DFT results

cubic strontium manganese niobium oxide (Sr2MnNbO6) (#225); HLE17; calculated band gap 0.0 eV
Hf2TiVO8 (Pmmm); r2SCAN meta-GGA; density 7.150 g/cm³; mean distance to the nearest neighbour 1.973 Å; lattice constant a 6.147 Å; lattice constant b 6.633 Å; lattice constant c 6.650 Å
Re4CrSi3 (I4/mcm); SevenNet-0 (machine-learned potential); volume 14 Å³ per atom
AuCu3Sn4 (C2/m), -2.4% biaxial strain in the (100) plane; r2SCAN meta-GGA; longest distance from Sn to its first shell of neighbours 2.783 Å; strain normal to the (100) plane 1.832 %
monoclinic ordered InSe1.25S0.75 (#8), ordered, space group Cm, 52% unlike pairs; r²SCAN+D3(BJ); energy of formation -0.6 eV per atom
monoclinic ordered HgGa0.5Al0.5Cl2 (#8); DFT (PBEsol) (remark: doubtful); lattice constant b 12.56 Å
monoclinic Ge3O8Zr (#12); r2SCAN meta-GGA; density 5.931 g/cm³; mean distance to the nearest neighbour 1.910 Å; lattice constant a 8.976 Å; lattice constant b 6.009 Å; lattice constant c 4.539 Å; β of the conventional cell 91.33 °
Co2PdPtNi8 (C2/m); DFT-LDA; net moment 0.8 μB per atom
Zr2Co3NiSi4 (C222); r2SCAN meta-GGA (remark: doubtful: it includes the strain energy of another functional's geometry); energy of formation -0.8 eV per atom
tetragonal MoCrPt6 intermetallic (#123); SevenNet-l3i5 (machine-learned potential); lowest optical phonon at the zone centre (negative if imaginary) 69.37 cm⁻¹
AgScTe2 (I-42d); PET-OMat-S (machine-learned potential); shear modulus (Hill average) 3.03 GPa; Young's modulus (Hill average) 8.82 GPa; elastic constant C11 36.76 GPa; elastic constant C12 32.71 GPa; elastic constant C13 34.27 GPa; elastic constant C33 39.60 GPa
cubic ZrPdCuIn intermetallic (#216); LAK; density of states within about 0.2 eV of the Fermi level 0.385 states/eV per atom; mean Fermi velocity 4.799 10⁵ m/s
rhombohedral INaO3 (#160); r2SCAN meta-GGA (remark: doubtful); calculated band gap 2.6 eV
tetragonal HgPb2SeTe2 (#139); r2SCAN meta-GGA; volume 32 Å³ per atom
orthorhombic AsO4Ta (#36); DFT (PBEsol); calculated smallest direct gap 2.986 eV
tetragonal ordered Sc0.5Ga0.25Al0.25N (#82), +3% strain along the [110] axis, no transverse cell relaxation; r2SCAN meta-GGA (remark: without LO-TO splitting); top optical phonon 630 cm⁻¹